Within r2SCAN, an O atom (bonded to 2 In and 1 Zn; 2.56 Å from the defect) at an O vacancy (charge 0; the missing O was bonded to 1 In, 1 Ga and 1 Zn; nearest metals Ga at 1.4 Å, Zn at 1.8 Å, In at 2.2 Å, Zn at 3.0 Å and In at 3.5 Å) in amorphous InGaZnO4 with a low mass density of 5.24 g cm⁻³ (remark: not checked against measurements; a learned potential made the glass; with the core hole its sign may differ) is found to have an initial-state chemical shift of the O 1s binding energy from its mean in the defect-free film of 0.15 eV and an O 1s binding energy shift in the initial-state approximation, relative to the same atom without the defect of 0.14 eV.